Calculated properties

Within MS-PBEl, AlGeO3 (space group P-31m) (remark: doubtful: it includes the strain energy of another functional's geometry) is found to have a ΔH_f of -2.25 eV per atom.